DFT results

ordered W0.25Mo0.75Se2 (space group P-6m2) was studied in HSE06+D3(BJ), where its calculated E_g equals 1.36 eV. Hf2ZrGeO8 (space group Cmmm) was studied in DFT-HSE06, where its calculated E_g equals 4.17 eV. K3NaNb4O12 (space group Im-3m) (-2.4% biaxial strain in the (111) plane) was studied in DFT-HSE06, where its calculated E_g equals 2.85 eV. ordered Rb1.5K0.5CaPb (space group Pm) (+1.5% biaxial strain parallel to (100), zero out-of-plane strain) was studied in DFT-PBEsol, where its calculated E_g equals 0.00 eV. Within MS-PBEl, Lu2Cu2SrPbSe6 (space group Amm2) is found to have a calculated E_g of 1.50 eV. InGa2BP4 (space group R3m) (in the InGa2BAs4 lattice) was studied in DFT-HSE06, where its calculated E_g equals 0.69 eV. Hf2Al (space group I4/mmm) was studied in rSCAN, where its calculated E_g equals 0.00 eV. Within SCAN+rVV10, K2NiH4 (space group I4/mmm) (+2.25% [001]/[100] shear strain) is found to have a calculated E_g of 1.63 eV. Within PBEsol+SOC, LaNb2Al4 (space group I4/mmm) is found to have a calculated E_g of 0.00 eV. ordered Mg0.5Cd0.25Zn0.25S (space group Cm) (pressure: 3 GPa) was studied in ωB97X, where its calculated E_g equals 8.08 eV. C14H14N4O4 (space group P-1) was studied in HSE06+D3(BJ), where its calculated E_g equals 3.15 eV. Within HSEsol, RbCrSe2 (space group R-3m) (parallel spin configuration) is found to have a calculated E_g of 1.66 eV. KPdAu3C6N6 (space group P312) was studied in TPSS, where its calculated E_g equals 0.00 eV. Within DFT-HSE06, Ba2ZrSnS6 (space group Pmn21) is found to have a calculated E_g of 2.17 eV. Within DFT-r2SCAN, Au3In4 (space group C2/m) is found to have a calculated E_g of 0.00 eV. C10H6O6 (space group C2/c) (pressure: 6 GPa) was studied in HSE06+D3(BJ), where its calculated E_g equals 2.99 eV. Within HSEsol, ordered Cs0.5K0.5CdAs (space group P3m1) is found to have a calculated E_g of 0.19 eV. In6P4AsSb (space group P3m1) was studied in DFT-HSE06, where its calculated E_g equals 0.55 eV. In5Ga2P5As2 (space group Imm2) was studied in DFT-HSE06, where its calculated E_g equals 1.16 eV. In the lab, YVO4 (I41/amd) shows a band gap of 3.7 eV (phosphor host, Eu activated). Within rSCAN, scheelite-type yttrium orthovanadate is found to have a calculated E_g of 3.11 eV. When unstrained Pu (γ, orthorhombic, Fddd) is measured, the band gap is 0 eV (metallic, no gap). plutonium (space group Fddd) (+3.6% biaxial strain parallel to (010), zero out-of-plane strain) was studied in HISS (remark: doubtful: it relaxed to a cell whose proportions differ from the given one's by over 8%), where its calculated E_g equals 0.00 eV. Within PBE0, CdBeSeTe (space group R3m) is found to have a calculated E_g of 1.93 eV. Within DFT-HSE06, Y3ScPt4Ag4 (space group Cm) (+3.6% uniaxial deformation along [100], cell otherwise fixed) is found to have a calculated E_g of 0.00 eV. lithium hexafluorostannate (space group P-31m) (in the Li2PbF6 lattice) was studied in DFT-r2SCAN, where its calculated E_g equals 6.08 eV. Within DFT-HSE06, SrMnZn3 (space group Pm-3m) (remark: not the ground state) is found to have a calculated E_g of 0.00 eV. Within DFT-HSE06, Sr3Zn3SeTeS4 (space group C2) is found to have a calculated E_g of 2.11 eV. TmMn2Sn2 (space group I4/mmm) was studied in SCAN+rVV10, where its calculated E_g equals 0.00 eV. Measurements on unstrained NbC0.5 (alloy, orthorhombic) find a band gap of 0 eV (a metal, no gap). diniobium carbide (space group P-3m1) (+2.25% biaxial strain parallel to (10-10), zero out-of-plane strain) was studied in LAK, where its calculated E_g equals 0.00 eV. Within SCAN+rVV10, C34H16 (space group P21/c) (-0.75% (001) biaxial strain) is found to have a calculated E_g of 1.56 eV. Within DFT-r2SCAN, MnCo4Ni (space group P2/m) (in the MnCo4Pd lattice) is found to have a calculated E_g of 0.00 eV. Within MN12-SX, C5FeO5 (space group C2/c) (+2.4% (100) biaxial strain) is found to have a calculated E_g of 4.82 eV. Within DFT-r2SCAN, Li2Ni2TeO6 (space group C2/m) (remark: not the ground state) is found to have a calculated E_g of 2.18 eV.